- tau-AlB14Ni20 (100) surface, no spin: r2SCAN E_vac − EF 5.42 eV
- LaSnO (lanthanum tin oxide) in #129, (102) face: r2SCAN (remark: on the O side of (102), next to La and Sn) H2 dissociated-state energy with the fragments next to each other (r2SCAN meta-GGA) -0.82 eV
- LaTiSbO6 in P312: r2SCAN (on a learned potential's structures, which DFT didn't relax again where its forces were small, with any size correction from that potential's own relaxations) (remark: here with no correction for the supercell's size) interstitial Cu migration barrier along the lowest-energy path 0.546 eV
- La2Zr2N3 (lanthanum zirconium nitride) in #12, point defect V_N⁰, N-rich: r2SCAN formation energy 4.21 eV
- CsBi2CuS4 (cesium bismuth copper sulfide) in #36: HSE06 computed direct band gap 1.29 eV
- TiFeB3 (titanium iron boride) in #63, (010) face: RPBE O adsorption energy (RPBE) -0.16 eV
- Ag2InGaTe4 in I-4: derived from HSE06, and from the study of doping limits (r2SCAN, against HSE06's band edges) Fermi energy range ΔEF between the two doping limits 1.09 eV
- Pm4HgSe3 in I4/mmm: r2SCAN (remark: 100% if the elements aren't told apart) fraction of the Wulff shape covered by the predominant {hkl} family 67 %
- Sr5Al3F19 in I4/m, (101) surface: r2SCAN (remark: perhaps lowered by a distortion) E_surf 0.59 J m-2
- Ba2HfO4 in I4/mmm: G0W0@r2SCAN computed G₀W₀ quasiparticle band gap 5.33 eV
- GeIn4Se4 in #205, point defect Cu_i: a hydrogen-like model (on r2SCAN's band mass) (remark: a hydrogen-like estimate) donor ionization energy ΔED from the conduction band edge 0.01 eV, deepest defect level measured from the nearest band edge 0.01 eV
- K4CoMo3O12 (potassium cobalt molybdenum oxide) in #2, (001) face: r2SCAN+U energy change upon H2O adsorption on a metal or metalloid ion -0.66 eV, energy change upon NH3 adsorption on a metal or metalloid ion -0.42 eV, H2O adsorption energy minus NH3 adsorption energy on a metal/metalloid cation -0.24 eV
- ordered Mg0.8Zn0.2O (310) surface in #87: r2SCAN+rVV10 ionization energy (IE) calculated with a semilocal XC functional 4.95 eV, semilocal electron affinity χ = E_vac − EC 0.64 eV
- ordered W0.5Mo0.5 in #227: r2SCAN modulus of rigidity 145 GPa, Young's modulus E 375 GPa
- GePN3 in P21, (100) surface, atoms: as cut: band alignment in G0W0 (on r2SCAN's bands) E_vac − E_VBM at the G0W0 level 7.39 eV, G0W0 electron affinity 1.34 eV
- half-Heusler AuScSn in #216, compare: mixture: PBEsol against the same mixture relaxed again E(compound) − E(competing-phase mixture) in PBEsol -117 meV per atom
- Ac2Ga2Te in R-3m: r2SCAN+rVV10 theoretical density 7.83 g/cc, energy above the convex hull of competing phases -48 meV per atom, crystal binding energy relative to isolated atoms 4.46 eV per atom, D(EF) 0.22 per eV per atom
- BiSe4Te (100) surface in #10: r2SCAN+rVV10 E_surf 0.19 J m-2
- intermetallic Ir2MnGa in #225: r2SCAN spin polarization of the current (negative for minority spin) 0.00 %, smallest unscreened plasma frequency for any polarisation direction 4.51 eV, largest plasma energy ħω_p along any direction 4.51 eV, bulk resistivity times mean free path, ρ0λ 12.8 10⁻¹⁶ Ω m², product of bulk resistivity and mean free path along the most favourable axis 12.8 10⁻¹⁶ Ω m², ρλ along the worst axis 12.8 10⁻¹⁶ Ω m²
- ordered Hf0.25Ti0.75 (10-10) surface in #194: r2SCAN+rVV10 E_surf 2.34 J m-2
- Ag2Se4SiZn (001) surface in #82: r2SCAN (remark: may be polar) E_surf 0.50 J m-2
- ordered PtSe0.25S0.75 in #115: r2SCAN E_form -0.49 eV per atom
- CO2Sc3 in #71: r2SCAN+rVV10 magnetic moment per atom 0.00 Bohr magnetons per atom
- Ca7ScTa32O88 (calcium scandium tantalum oxide) in #149: r2SCAN mean atomic volume 12.8 Å³/atom